Computed values

When Si(OSiH3)2(CH3)-OSiH3(aq) (reactant state, dash marks the bond to be attacked) is calculated with ωB97M-V/SMD//B3LYP-D4, the Si-O Wiberg bond order (bond to the leaving group) is 0.72, the intrinsic atomic orbital charge on the central Si is 1.84 e, the intrinsic atomic orbital charge on the leaving O is -1.01 e, the HOMO energy is -10.901 eV and the LUMO energy (may be a diffuse state) is 0.839 eV.

We ran CCSD(T)//ωB97X-D3(BJ) on the gas-phase ion-pair formation e⁻ + Ti(SiH3)Cl3 → Ti(SiH3)Cl2⁺ (rearranged) + Cl⁻ + e⁻ (remark: not checked against measurements; some of this molecule's thresholds have a large triples correction) and found that its thermochemical threshold energy at 0 K is 8.81 eV.

When La-doped β-Ga2O3 (C2/m, 8.33% of Ga sites substituted, 3.2×10²¹ cm⁻³) (charge-neutral periodic doping, site bonded to 6 oxygen atoms, cell fixed to the undoped r2SCAN lattice, no spin-orbit interaction) is calculated with HSE06 on r2SCAN geometries (remark: this method missed its lab check; other states lie between the host-like edges), the theoretical change in the band gap on doping (between the host-like band edges) is 0.369 eV.

We ran hybrid DFT (HSE06) on an O vacancy holding one H in amorphous InGaZnO4 of low density (4.75 g/cm³) (mean over 7 sites with 2 In + 1 Ga around the site, Fermi level at the conduction band minimum, against ½O2 and ½H2) (remark: a learned potential made the glass; not checked against measurements) and found that its formation energy (charge +1) is 3.34 eV.

When wurtzite AlN:Si with 6.25% cation-site substitution and 2.08% of cation sites vacant for charge compensation ((0001)-oriented film at 0% biaxial strain, single Al44Si3N48 special quasirandom structure) is calculated with DFT (LDA) (remark: not checked against measurements), the lattice constant a is 3.080 Å and the lattice constant c is 4.937 Å.

When one phosphorus atom incorporated on the silicon sublattice of NiSi at 2.5 Å below the Ni/Si-terminated (111) face (unit cell with b < a < c) is calculated with rev-vdW-DF2, the height of P above the clean surface's top atoms is -2.50 Å, the displacement of P from the lattice site is 0.04 Å, the distance from P to the nearest Ni is 2.18 Å, the Bader charge of P is -0.21 e and the largest displacement of a host atom is 0.10 Å.

When L10 TiAl(111) under a thin melt-quenched Al2O3 layer (overlayer of 49 atoms/nm², configurational average (n = 2), 111 Å² surface supercell) is calculated with DFT (r2SCAN) (remark: a learned potential made the layer), the mean Al-Al bond length between added atoms and the substrate is 2.83 Å, the mean Al-O bond length between added atoms and the substrate is 1.88 Å, the mean Ti-Al bond length between added atoms and the substrate is 2.88 Å and the mean Ti-O bond length between added atoms and the substrate is 2.12 Å.

We ran HSE06 on r2SCAN geometries on a Zn atom (bonded to 4 O; 3.04 Å from the defect) at interstitial H (charge -1; as H on metal; nearest metals In at 1.8 Å, In at 2.0 Å, Zn at 3.0 Å, Zn at 3.0 Å and Zn at 3.2 Å) in amorphous In-Ga-Zn oxide (In:Ga:Zn = 1:1:4) (remark: such values missed their lab check; a learned potential made the glass; usually not the lowest form at this charge; includes a lasting rearrangement of the glass) and found that its quadrupole coupling C_Q of ⁶⁷Zn is -10.0 MHz.

When orthorhombic La3Pt4Zn4 intermetallic [#71] (r2SCAN-relaxed structure, a < b < c) is calculated with hybrid DFT (HSE06), the ballistic conductance per area (across the (001) plane) is 0.305 ×10¹⁵ S/m², the ballistic conductance per area (across the (100) plane) is 0.478 ×10¹⁵ S/m², the ballistic conductance per area (across the (010) plane) is 0.397 ×10¹⁵ S/m², the ballistic conductance per area (across the (110) plane) is 0.475 ×10¹⁵ S/m², the ballistic conductance per area (across the (101) plane) is 0.471 ×10¹⁵ S/m² and the ballistic conductance per area (across the (011) plane) is 0.377 ×10¹⁵ S/m².

We ran DFT (r2SCAN) on regular Al-O bonding site near the all-amorphous interface of Al2O3 on SiO2 (0.6 Å into the amorphous Al2O3 from interface 1, total charge 0, reaction: Al-O + H2 → Al-H + H-O) (remark: one path at one site in one model; only H's modes are counted, with one too many at the saddle; not checked against measurements) and found that its zero-point correction to the forward barrier (with hydrogen) is 0.007 eV, its zero-point correction to the forward barrier (with deuterium) is 0.005 eV, its zero-point correction to the reverse barrier (with hydrogen) is -0.103 eV, its zero-point correction to the reverse barrier (with deuterium) is -0.073 eV, its zero-point correction to the reaction energy (with hydrogen) is 0.109 eV and its zero-point correction to the reaction energy (with deuterium) is 0.077 eV.

When interstitial C at the (011) twin boundary in C54 TiSi2 (area per solute 1.13 nm², axis convention a < b < c) is calculated with RPBE (remark: not checked against measurements), the segregation energy from an interstitial site in bulk TiSi2 (negative if bound) (most stable site) is -0.13 eV.

We ran rev-vdW-DF2 on (CH3)3CN-precovered Mo(110) (2.9 (CH3)3CN per nm²) with adsorbed SiH4 (supercell area of 1.75 nm²) (remark: this method missed its lab check on clean surfaces; it may split as it lands; an adsorbed state may be short-lived; the clean surface's cell may differ in width) and found that its change in adsorption energy from the clean surface (positive if weaker) is 0.16 eV.

We ran DD-PBE0 on interstitial H in amorphous In-Ga-Zn oxide (In:Ga:Zn = 3:1:2) (mean over sites) (remark: a learned potential made the glass; not checked against measurements; some of its traps are shallow in r2SCAN, and may ionise in a larger cell) and found that its transition level below conduction band (+1/-1) is -0.59 eV and its transition level below conduction band (+1/-1, after any downhill hop at each charge) is -0.60 eV.

We ran r2SCAN-D4//ωB97X-D3(BJ) on gaseous GaMe2(vinyl) (name: dimethyl(vinyl)gallium) (remark: not checked against measurements) and found that its vertical ionization energy is 9.18 eV and its adiabatic ionization energy is 8.39 eV.

When an In atom (neighbours O at 2.13, 2.16, 2.18, 2.18 and 2.23 Å; nearest metal Zn at 2.92 Å; 2.5 Å from the defect) at an O vacancy (charge +1; the missing O was bonded to 2 In and 2 Zn; nearest metals In at 2.0 Å, Zn at 2.0 Å, In at 2.5 Å, Zn at 2.6 Å and Zn at 3.5 Å) in amorphous In-Ga-Zn oxide (In:Ga:Zn = 1:1:2) is calculated with LAK on r2SCAN geometries (remark: a learned potential made the glass; this form is never the stable one in HSE06), the net s spin on the atom (in its PAW sphere) is -0.001 electrons, the net p spin on the atom (in its PAW sphere) is -0.001 electrons and the net d spin on the atom (in its PAW sphere) is 0.001 electrons.

When the electron-induced loss of a singly charged fluorine cation from gas-phase ReO2F2 leaving neutral ReO2F and 2 free electrons is calculated with ωB97M-V//ωB97X-D3(BJ) (remark: not checked against measurements), the thermochemical threshold energy at 0 K is 21.61 eV.